DFT results

At the r2SCAN+rVV10 level, Na and Y co-doped wurtzite ZnO (4.17% and 4.17% of cation sites, respectively) (unstressed, disorder represented by a single Zn44Na2Y2O48 quasirandom cell) shows a mean Bader net atomic charge on sodium of 0.85 e. According to RPBE, diffusion of the pair of substitutional B and a vacancy on Si sites in bulk tetragonal MoSi2 (remark: the same calculation in r2SCAN missed its lab check) has a migration activation energy of 0.55 eV. At the r2SCAN molecular dynamics level, one impact of a neutral 25 eV Xe atom on bare Cu(111) (incident along the normal, on a line that passes 0.71 Å from Cu at the top and 1.90 Å from Cu at the top, slab at 0 K, depths below the host's highest atom, negative above it) (remark: one trajectory, not a mean) shows a projectile–nearest-atom separation at 60 fs of 1.96 Å, a projectile–nearest-atom separation at 100.9 fs of 2.46 Å, a projectile–nearest-atom separation at 230.2 fs of 2.89 Å, a projectile–nearest-atom separation at 334.4 fs of 2.78 Å, a projectile–nearest-atom separation at 391.3 fs of 3.12 Å and a projectile–nearest-atom separation at 478.9 fs of 4.45 Å. According to RPBE ΔSCF on r2SCAN+rVV10 geometries, a surface Ti atom (bonded to 8 Si, and to Cl and Al of the adsorbate; 0.1 Å above the adsorbate-free surface's top heavy atom) beside reacted AlMeCl2 (inserted into a surface bond) on clean C54 TiSi2(001) surface (at a coverage of 0.64/nm²) (remark: its lab check passed, but had no case like this; the thin slab distorts; the surface is metastable, as it has a lower form; other products may be lower) has a ΔE_B(Ti 2p3/2) relative to the substrate line of 0.74 eV. According to rev-vdW-DF2, the reaction SiH3CH3* → SiH2CH3* + H* on Si-terminated PtSi(011) (axes b < a < c) precovered with 3.8 CH3 per nm² (A = 1.58 nm²) (remark: this method missed its lab check on clean surfaces' barriers; it binds differently on the clean surface) has a transition-state destabilisation relative to the clean surface, both energies referenced to the gas (positive = less stable) of 0.15 eV. At the PBEsol ΔSCF on r2SCAN+rVV10 geometries level, a surface Ga atom (bonded to 5 O, and to O of the adsorbate; 1.8 Å below the adsorbate-free surface's top heavy atom) beside the adsorbed product of the step O-GaEt2* + H2O → O-GaEt(OH)* + C2H6 (earlier: GaEt3 binds at O-H and loses Et as C2H6) on hydroxylated β-Ga2O3(010), with 5.8 terminal OH and 5.8 bridging OH per nm² (coverage 0.73 per nm²) (remark: its lab check passed, but had no case like this; the product may have lower forms) shows a ΔE_B(Ga 2p3/2) relative to the substrate line of -0.18 eV. According to rev-vdW-DF2//r2SCAN+rVV10, the reaction O(surface) + 2 HF(g) → 2 F(surface) + H2O(g) on GeO2(110) (rutile, initially clean) following 1:2 O-to-F exchange of 0.9 O/nm² (cell area 1.07 nm²) (remark: not checked against measurements; sensitive to the slab's thickness) has a mean differential reaction energy over the range from zero to this coverage of -1.34 eV. According to r²SCAN, a free-standing 1.24 nm thick (111) film of NiSi2 (Fm-3m) (12 atomic layers, both faces Si-terminated and cut 0.78 Å above the next Ni layer, with 8 N atoms/nm² adsorbed in an ordered layer on the top face) (remark: the adsorbed layer is unstable against desorbing as molecules) has a N height above the topmost atom of the film of 0.64 Å, a shortest N(ads)–Si interatomic distance of 1.70 Å and a shortest N(ads)–Ni interatomic distance of 1.96 Å. According to r²SCAN, an In atom (bonded to 6 O; 3.37 Å from the defect) at an O vacancy (charge +2; the missing O was bonded to 3 In; nearest metals In at 2.0 Å, In at 2.0 Å, In at 2.2 Å, In at 3.4 Å and In at 3.4 Å) in In-Zn-O in the amorphous phase (In:Zn at. ratio 2:1) (remark: such values missed their lab check, which had only other elements; a learned potential made the glass) has a ¹¹⁵In nuclear quadrupole coupling constant (C_Q) of 246 MHz and an asymmetry parameter of the nuclear quadrupole interaction of 0.66. At the r²SCAN level, a Si dangling bond (backed by three O) with added F near the interface of nitrided SiO2 on Si0.75Ge0.25(110) strained to Si (6.1 Å into the amorphous SiO2 from interface 1) (remark: one site in one model; the site was built around H, so may be tight; a lower structure may be missing; not checked against measurements) shows a fluorine binding energy relative to the interstitial 5.9 Å inside amorphous SiO2, with the Fermi level at the Si0.75Ge0.25 valence band maximum (positive if bound) of 3.57 eV, an energy gained by binding F, relative to interstitial F 5.9 Å into a-SiO2, for E_F at the centre of the Si0.75Ge0.25 gap of 3.30 eV and an E_b (>0 bound) vs. interstitial F at 5.9 Å in a-SiO2, E_F = E_CBM(Si0.75Ge0.25) of 3.02 eV. According to rev-vdW-DF2, an ordered monolayer of the carboxylic acid C9H18O2 (R-COOH → RCOO* + ½ H2, R = octyl) on pristine Pt(111) (5 molecules/nm², 1 per cell) has a tail gauche bond count of 0 per cell, an average number of bonds formed with the substrate of 2 per molecule and an average distance from the adsorbate's O to the surface Pt atoms it is bonded to of 2.12 Å. At the r²SCAN level, an O atom (bonded to 3 Ga; 3.29 Å from the defect) at an O vacancy holding two H (charge +2; as one H on metal and a hydroxyl; the missing O was bonded to 3 Ga; nearest metals Ga at 1.9 Å, Ga at 1.9 Å, Ga at 3.1 Å, Ga at 3.8 Å and Ga at 3.9 Å) in amorphous In-Ga oxide (In:Ga = 1:5) (remark: such values missed their lab check; a learned potential made the glass) shows a NQCC C_Q for ¹⁷O of 5.17 MHz and an asymmetry parameter of the nuclear quadrupole interaction of 0.60. At the HSE06 on r2SCAN+rVV10 geometries level, polar orthorhombic (Pca21) HfO2 with La on 6.25% of the cation sites and Ta on 6.25% of the cation sites (clamped to the polar phase's (001) plane at 0% biaxial strain, in its own lowest orientation, one quasi-random Hf28La2Ta2O64 cell) (remark: not checked against measurements) shows a relative energy with respect to the ferroelectric Pca2_1 film of 0.0 meV per formula unit. At the r²SCAN level, zinc-blende SiC (3C, F-43m) with 6.25% Se substitution on the C sublattice (3.0×10²¹ dopants/cm³) (periodic charge-neutral doping, pristine r2SCAN lattice constants, SOC not included) (remark: not checked against measurements) shows an E_F − E_C (undoped host with the same number of electrons in jellium) of 1.413 eV. At the ωB97M-V/C-PCM//B3LYP-D4 level, the aqueous cleavage of the Si-N bond of Si(NH2)2(OH)-NHSiH3 (a cluster model of silicon nitride) by water (2 further explicit waters, in pure water, associative path) (remark: this method missed its lab check; ωB97M-V's Si-N barriers are far below those from measured etch rates) shows a ΔG‡(25 °C, largest rise from reactants or any earlier minimum) of 70.7 kJ/mol and a log10 of the per-bond transition state theory rate in s⁻¹ at 25 °C in pure H2O of 0.4. At the DD-r2SCAN level, Cl substituting for O in monoclinic zirconium dioxide (O sublattice position coordinated by 3 Zr atoms, mean separation 2.09 Å, total spin magnetization 0 μB (charge state +3), 1 μB (charge state +2), metastable state of the +2 defect) (remark: it has rearranged away from the named sites; the same atoms are lower as another defect; one charge is never the lowest (negative U)) shows a mass-weighted atomic displacement between the relaxed +3 and +2 charge states of 5.68 amu^½ Å and a largest atomic displacement between the +3 and +2 charge states of 0.76 Å. At the HSE06 on r2SCAN geometries level, an O atom (neighbours In at 2.07 Å (which has 4 O), In at 2.14 Å (5 O), In at 2.19 Å (6 O), In at 2.25 Å (5 O); 2.76 Å from the defect) at interstitial H (charge -1; as H on metal; nearest metals In at 1.9 Å, In at 2.8 Å, In at 2.8 Å, In at 3.1 Å and In at 3.5 Å) in amorphous form of In2O3 (remark: such values missed their lab check; a learned potential made the glass; usually not the lowest form at this charge) shows a NQCC C_Q for ¹⁷O of -2.80 MHz and an asymmetry parameter of the nuclear quadrupole interaction of 0.73. At the RPBE//rev-vdW-DF2 level, the reaction Al(CH3CH(CH2)CH3)2(iPr-amd)* → Al(CH3CH(CH2)CH3)2* + iPr-amd* on Al/Cu-terminated θ-CuAl2(101) (iPr-amd: N,N'-diisopropylacetamidinate) (remark: the surface itself rearranges) shows a saddle-point energy with respect to the gaseous reactant of 1.56 eV. At the TASK level, a vacant As site near the interface of Al2O3 with As-terminated In0.5Ga0.5As(001) (1.1 Å into the In0.5Ga0.5As from interface 1, the upper As-terminated (001) face of In0.5Ga0.5As against Al2O3, at a site bonded to 1 Al + 1 Ga + 1 In) (remark: one site in one model; one charge is only metastable; a charge may be bound only by the small cell; the same calculation in HSE06 missed its lab check) shows a 0/-1 trap level above the In0.5Ga0.5As valence band edge of 1.11 eV. According to RPBE ΔSCF on r2SCAN+rVV10 geometries, a C atom (in C10H10Co2O4; bonded to O and Co, and to Rh of the surface) of reacted dicobalt hexacarbonyl tert-butylacetylene (split into C10H10Co2O4 (on Rh) and 2 × CO (on Rh)) on pristine Rh(111) (at a coverage of 1.01/nm²) (remark: not checked against measurements; other products may be lower) has a core-level C 1s binding-energy shift (relative to C bonded to O and Co in gaseous CCTBA, a mean over 6 such atoms, after adding the adsorbate-free surface's work function) of -2.59 eV. At the r²SCAN level, Cd diffusing by the vacancy mechanism in purple plague (AuAl2) (Fm-3m, No. 225) (on the Al sublattice, in a pair with one Al vacancy) shows a Bader charge of Cd in the lowest-energy configuration of 0.31 e, a magnetic moment of Cd in the lowest-energy state of 0 μ_B, a defect relaxation volume in the ground state of 5.1 Å3, a nearest cadmium-gold separation in the lowest-energy state of 2.73 Å and a nearest cadmium-aluminum separation in the lowest-energy state of 3.02 Å. According to r2SCAN+rVV10, an F atom (bonded to W; one of 5 alike) of intact adsorbed WF6 on β-Si3N4(0001) surface with 6.0 OH and 6.0 NH groups per nm² (at a coverage of 0.67/nm²) (remark: the surface is metastable, as it has a lower form; a bond of the surface opens) has a bonded F–W distance of 1.89 Å and a Δz above the uppermost heavy atom of the adsorbate-free surface of 1.8 Å. According to RPBE on r2SCAN geometries, Fe_{i} diffusion in pentatitanium trisilicide (Ti5Si3) (P63/mcm, No. 193) has a transition-state iron magnetic moment of 1.09 μ_B. According to LAK on r2SCAN geometries, 4H-SiC (P63mc) with Mg on 6.25% of the Si sites (3.0×10²¹ cm⁻³) (periodic array of neutral dopants, site beside 4 C (quasi-cubic), at the undoped r2SCAN lattice, site symmetry 3m, no spin-orbit coupling) (remark: not checked against measurements; another form is close in energy, and other methods may prefer it) has a doping-induced conduction band edge shift (aligned at the host cores) of 0.111 eV, a spectral weight retained by the conduction band edge of 97 %, a fraction of the conduction band edge state on magnesium of 1.0 % and a conduction band edge spin splitting (minority minus majority) of 0.003 eV. According to ωB97X-D3(BJ), the reactant complex of the gas-phase oxidative addition Cu(acac) + CH3OH → CuH(CH3O)(acac) (singlet; acac: acetylacetonate) has a d(O–H) for the bond broken by the reaction of 0.97 Å, an oxygen-hydrogen bond order from Mayer analysis for the bond that the reaction breaks of 0.93, a Cu–O distance (bond formed in the reaction) of 2.01 Å, a Mayer bond order of the Cu–O bond formed in the reaction of 0.36, a Cu–H distance (bond formed in the reaction) of 2.29 Å and a Mayer bond order of the Cu–H bond formed in the reaction of 0.00. At the PBEsol ΔSCF on HSE06 geometries level, an Al atom (bonded to 3 O at 1.86 to 1.90 Å and 1 Zr at 3.03 Å; 1.7 Å from the defect's centre; 1.7 Å into the amorphous Al2O3 from the interface) at an O vacancy (charge -1; spin moment 1 μB; 0.1 Å into the amorphous Al2O3 from the interface) in a stack of amorphous ZrO2 on amorphous Al2O3 (remark: atoms' shifts narrowly missed their lab check; one small model of the interface; the frozen core made Al's shifts 12% off in test molecules) shows an initial-state contribution to the Al 2p core-level shift relative to the same atom without the defect of -0.65 eV and a final-state (screening) contribution to the Al 2p binding energy shift relative to the same atom in the defect-free structure of -0.73 eV. At the GGA-PBEsol level, Ga grain-boundary diffusion in the (11-21)[1-100] symmetric tilt GB of HCP Ru (remark: the same calculation in r2SCAN missed its lab check) shows a vacancy-mediated migration barrier of substitutional Ga on Ru sites along [1-100], as an Ga–vacancy pair of 1.47 eV and a vacancy-mediated migration barrier of substitutional Ga on Ru sites along [11-2-6], as an Ga–vacancy pair of 1.54 eV. At the HSE06+D3(BJ) level, the oxygen interstitial (O_i) in the vicinity of the monolayer MoS2/a-SiO2 interface (a-SiO2, 7.8 Å from interface 2, bonding 1 O + 1 Si (charge 0) / 2 Si (charge -2)) (remark: one site in one model; this method missed its lab check; includes rebonding) shows a ΔQ between the relaxed geometries of charge states 0 and -2 of 14.0 amu^½ Å. At the r²SCAN level, an interstitial W atom in a-SiOₓ (x = 1.5) (charge state q = +3, electron chemical potential at midgap, average over the cells' most stable sites) (remark: not checked against measurements; the glass is a bond-switching model; the glass settled further in some cells; charge or spin leaves the guest in some cells) shows an incorporation energy with respect to bulk W of 9.68 eV and a solution energy with a gas-phase W atom as reference of 1.75 eV. According to GGA-PBEsol, the band of the symmetric Si-C stretch of CH3 bonded to Si (mixed with the symmetric Si-O stretch of O bonded to two Si; motion of the slab's own bonds; one mode per cell) at the reacting site after the step O-H* + SiMe3(NC4H8) → O-SiMe2(NC4H8)* + CH4 on hydroxylated α-cristobalite SiO2(101) (single silanols, 4.9 OH/nm²) (simulation cell of 1.6 nm²) (remark: the product may have lower forms) has a ⟨d⟩ of the stretching bonds of 1.857 Å. At the r2SCAN+rVV10 level, a (111)-oriented BaTiO3/BaZrO3 perovskite superlattice (1/1 cation-layer stacking, stress-free) (remark: not checked against measurements) shows an excess energy over a mechanical mixture of 0.5 perovskite BaTiO3 and 0.5 perovskite BaZrO3 of -7.9 meV per formula unit. According to r2SCAN on r2SCAN+rVV10 geometries, a C atom (in C2H6N; bonded to 3 H and N; one of 4 alike) of the adsorbed product of the step Ti(NMe2)3* → Ti(NMe2)2* + NMe2* (earlier: Ti(NMe2)4 dissociates at its bond to NMe2) on pristine Mo(110) (at a coverage of 0.89/nm²) (remark: the product may have lower forms) has a Bader effective charge of carbon in the ground state of 0.37 e, a net Bader charge of the core-ionized carbon atom, core-hole charge included of -0.79 e, an extra electrons in the adsorbate's Bader volumes with the core hole relative to the ground state (overestimate of charge transfer) of 0.63 and a spread of initial-state C 1s binding-energy shifts over like sites (maximum minus minimum) of 0.57 eV.